Simulation summary

Formula & Symmetry & System & Theory & Remark & Result & experimental value \\
\hline
hafnium silicate (HfSiO$_{4}$) & P-42$_{1}$m & (100) surface plane, d$_{slab}$ = 4.5 Å & revTPSS & - & ionisation energy 8.15 eV & - \\
cubic mercury telluride & F-43m & (110) surface plane, d$_{slab}$ = 11.7 Å & DFT (PBE) & - & surface formation energy 0.12 J/m2 & - \\
diamond cubic silicon & - & (110) surface plane, d$_{slab}$ = 7.7 Å, hydrogen termination & HSE06 hybrid DFT & - & CBM depth below vacuum 3.29 eV & - \\
tin monoxide (SnO) & Pmn2$_{1}$ & 2D sheet, 1-layer & rev-vdW-DF2 & - & CBM depth below vacuum 3.01 eV & SnO (P4/nmm): electron affinity = 3.8 eV (printed film about 4 nm thick, UPS) \\
6R-CaSi2 & R-3m & In substituting for Si (site 1 of 2), 1 in 16 & PET-OMat-S (machine-learned potential) & - & substitutional energy 0.74 eV & - \\
B$_{4}$N$_{3}$P & R-3m & 2D sheet, 1-layer & HSE06@PBE & doubtful & ionisation energy 6.59 eV & - \\
MgZnO$_{2}$ & Cm & Zn-site Ga, biaxial ε$_{∥}$ = -1.5% in (10-10) ({211} in cubic indices), 1/9 substitution & DFT (PBE) & doubtful: it includes the strain energy of another functional's geometry & substitutional energy 0.01 eV & - \\
SnSe2 & - & sheet, under +0.5% of biaxial strain in its plane & HSE06 hybrid DFT & - & CBM depth below vacuum 5.19 eV & - \\